At the r2SCAN level, an O atom (bonded to 1 In, 1 Ga and 2 Zn at 1.83 to 2.14 Å) in amorphous InGaZnO₄ (defect-free, quenched sample 5) (remark: such values missed their lab check; a learned potential made the glass) shows an oxygen-17 quadrupolar coupling C_Q of -2.99 MHz and a η (EFG) of 0.28.